First-principles data

compound  space group  case  method  remark  result
Cd<sub>4</sub>Hg<sub>2</sub>S<sub>5</sub>Te  C222  -  evGW@r2SCAN  -  theoretical largest energy gap near the Fermi level 0.894 eV; theoretical HOMO-LUMO gap 0.894 eV
Ga2B5P6Sb  R3m  neutral Ga-on-B antisite (site 1 of 5), 42-atom cell, from the pure elements  optPBE-vdW  doubtful: it includes the strain energy of another functional's geometry  formation energy 0.11 eV
Sc<sub>2</sub>Pd<sub>2</sub>Ga  Immm  (0 0 1) slab, 11.5 Å thick film  DFT-PBEsol  -  electron work function 2.82 eV
B3Sb2As  P3m1  C substituting for Sb (site 1 of 2), 25% C  DFT (r2SCAN)  -  cell length a 3.557 Å; lattice parameter c 8.549 Å; average distance from the dopant site to its 4 nearest neighbors 2.040 Å; per-atom volume change ΔV/V<sub>0</sub> -9.921 %
BaSrCa<sub>2</sub>Zr<sub>2</sub>Ti<sub>2</sub>O<sub>12</sub>  R3m  -  WC  doubtful: it includes the strain energy of another functional's geometry  formation energy referenced to the R3m phases of BaSr<sub>3</sub>Zr<sub>2</sub>Ti<sub>2</sub>O<sub>12</sub> and BaCa<sub>3</sub>Zr<sub>2</sub>Ti<sub>2</sub>O<sub>12</sub> 2.269 meV/atom
FrLuS2  R-3m  (11-20) surface, 6.0 Å film  DFT (r2SCAN)  -  electron affinity χ 1.81 eV
SnGe3Si6  Imm2  Ga substituting for Si (site 1 of 6), 1 in 18  DFT (r2SCAN)  -  cell length a 3.976 Å; lattice parameter b 3.953 Å; lattice parameter c 28.30 Å; average distance from the dopant site to its 4 nearest neighbors 2.416 Å; per-atom volume change ΔV/V<sub>0</sub> 0.478 %
W<sub>2</sub>Mo<sub>3</sub>AlN<sub>6</sub>  P3m1  -  DFT-PBEsol  -  electronic density of states near the Fermi level (within about 0.4 eV) 0.573 states/eV per atom
In2PSb  I-42d  -  DFT-PBEsol  -  G<sub>Hill</sub> 25.56 GPa; Hill Young's modulus E<sub>H</sub> 66.03 GPa; elastic stiffness coefficient c<sub>11</sub> 75.82 GPa; elastic stiffness coefficient c<sub>12</sub> 41.19 GPa; elastic stiffness coefficient c<sub>13</sub> 41.82 GPa; elastic stiffness coefficient c<sub>33</sub> 74.22 GPa
ilmenite-type calcium metastannate  -  (10-11) slab, 18.2 Å thick film  hybrid DFT (HSE06)  -  ⟨d<sub>NN</sub>⟩ 2.076 Å; slab thickness d between the centres of the outermost atoms 17.59 Å; shortest interatomic contact 1.924 Å
Ba2PbSrO4  Cmmm  -  TASK  doubtful  reciprocal of the direction-averaged inverse hole effective mass 0.968 m_0
ZrSnS<sub>4</sub>  -  neutral Zr monovacancy in a sheet, relative to the pure elements, supercell of 36 atoms  r2SCAN+D3(BJ)-ATM  -  formation energy 7.36 eV
W2VReS8  Pmm2  Br substituting for S (site 4 of 4), 1 in 16  rev-vdW-DF2  doubtful: it includes the strain energy of another functional's geometry  ΔE<sub>sub</sub> 1.33 eV
Ba<sub>2</sub>Sn<sub>3</sub>O<sub>8</sub>  C2/m  (1 1 0) slab, 17.1 Å thick film  DFT (r2SCAN)  -  surface energy σ 0.86 J/m²
YInV2O8  I-4m2  (100) surface, 10.5 Å film  TM  -  electron affinity χ 4.50 eV
CaPd<sub>4</sub>P<sub>2</sub>  P4<sub>2</sub>/mnm  -  r2SCAN+SOC  -  electronic density of states near the Fermi level (within about 0.4 eV) 0.493 states/eV per atom